compound	symmetry	system	functional	result
monoclinic Ag2GeTe3	Cc, monoclinic	Si_Ge, substituted fraction x = 1/6	MS-B86bl	calculated gap between filled and empty levels 0.099 eV
Nb2Co3Ge	P63/mmc	-	HSE06	density of states within about 0.4 eV of the Fermi level 0.663 states/eV per atom
rhombohedral Fe3CoNi4	R3m, rhombohedral	Ga_Ni (site 4 of 4), 25% Ga doping	PBEsol	lattice constant a 2.528 Å; lattice constant c 48.34 Å; mean distance from the doped site to its 12 nearest neighbours 2.525 Å; change in volume per atom 5.774 %
hexagonal Hf5TiN6	P-6m2, hexagonal	-	HSE06	density of states within about 0.4 eV of the Fermi level 0.194 states/eV per atom